TASK run on an O vacancy near the interface of amorphous HfO2 on amorphous InGaZn4O7, 2.7 Å into the amorphous InGaZn4O7 from interface 1 (remark: one site in one model; one charge is only metastable; the glass itself may hold the carrier; includes a wider rearrangement of the stack; an unsure charge correction; a lower structure may be missing; the same calculation in HSE06 missed its lab check) finished: +2/0 trap level above the valence band edge of amorphous InGaZn₄O₇ = 2.80 eV